According to r2SCAN, U2V2O11 (space group P2_1/c, No. 14) has a formation enthalpy of -2.89 eV atom⁻¹.
At the HSE06 level, F (space group Cmce, No. 64) shows a calculated direct band gap of 6.17 eV.
According to r2SCAN, Zr3Ta2C5 (space group R-3m, No. 166) has a rigidity modulus of 203 GPa and a tensile modulus of 489 GPa.
According to r²SCAN+rVV10, Ti5Ni3 (space group P4/mmm, No. 123) has a formation enthalpy of -0.28 eV atom⁻¹.